Within r²SCAN, Ca3 P14 Si8 in P2_1/c is found to have a computed energy gap of 1.12 eV.

A (001)-oriented surface of Au2 Ba8 Pt1 in C2/m (Au-terminated, with 4 Ba beneath) was studied in r²SCAN, where its work function φ equals 2.46 eV.

Within HSE, a substitutionally disordered alloy of MgxZn1−xTe (x = 0.636) in P6_3mc is found to have a computed band-gap energy (incl. SOC) of 2.57 eV and a computed band gap bowing parameter of 0.75 eV.

Within PBE0, the Sb-vacancy pair (Sb_Sn–V_Sn) in cassiterite (SnO2) (remark: the host may rearrange around Sb_Sn–v_Sn(0); Sb_Sn–v_Sn can rearrange into a lower defect) is found to have a (0/2−) defect level above the top of the valence band of 2.33 eV.

A substitutionally disordered alloy of CuxAg1−xAlS2 (x = 0.375) in I-42d was studied in r²SCAN, where its average first-neighbour Cu–S interatomic distance equals 2.34 Å and its average first-neighbour Ag–S interatomic distance equals 2.54 Å.

Within r2SCAN+rVV10, Au2 P2 Se6 in C2/m is found to have an E_f of -0.05 eV atom⁻¹.

The (001) surface of LiLa2OsO6 in P21/c (ending in half a plane of La2O2 over 2 O, LiOs, 2 O, La2O2 and 2 O, from the bulk band edges) was studied in r²SCAN, where its electron affinity (EA) equals 1.92 eV.

quartz-type GeO2 was studied in r²SCAN, where its dNN(Ge–O) equals 1.74 Å.

A (111)-oriented surface of Al1 Fe2 Ge1 in P4/mmm (Al1 Fe2 Ge1-terminated, with Al1 Fe2 Ge1 beneath) was studied in r²SCAN, where its directionally averaged tensile surface stress equals 1.7 N/m.

A self-localized electron in Na2 Pt1 Se2 in Cmc2_1 was studied in r²SCAN (remark: no self-trapped carrier was found), where its energy gain upon self-trapping equals 0.00 eV.

Within r2SCAN+rVV10, As2 Se4 Sn1 in R-3m is found to have a χ (monolayer) of 4.75 eV, a vertical distance between the top and bottom atoms of a layer of 10.02 Å, a lattice strain on going from bulk to free-standing monolayer of -0.4 %, a bulk interlayer spacing of 12.82 Å and a closest atomic contact between neighboring layers of 3.62 Å.

A (110)-oriented surface of ordered In0.25Al0.75As in P-43m (InAlAs2-terminated, with As beneath, from the bulk band edges) was studied in r²SCAN, where its E_vac − E_VBM equals 5.45 eV.

Within HSE, Mo on In's site next to a vacancy of In in bixbyite In2O3 in Ia-3 (remark: the host may rearrange around Mo_In–v_In(+3)) is found to have an association energy (isolated defects minus complex) for Mo_In^3+ + V_In^0 -> (Mo_In–V_In)^3+ of 1.22 eV.

Within r²SCAN, a (110)-oriented surface of Al1 Ti1 Zr2 in Fm-3m (Al1 Ti1 Zr2-terminated, with Al1 Ti1 Zr2 beneath) is found to have a displacement of surface titanium atoms away from the middle of the slab of -0.15 Å, a displacement of surface aluminum atoms away from the middle of the slab of -0.13 Å and a displacement of surface zirconium atoms away from the middle of the slab of -0.03 Å.

Rh1 S2 in Pa-3 was studied in r²SCAN, where its computed energy gap equals 0.00 eV.

Within HSE06 on a learned potential's paths, F migration by the interstitial mechanism in RbThSe2F in P21/m (charge: -1, path: the easiest) is found to have a migration energy ΔEm of 0.50 eV.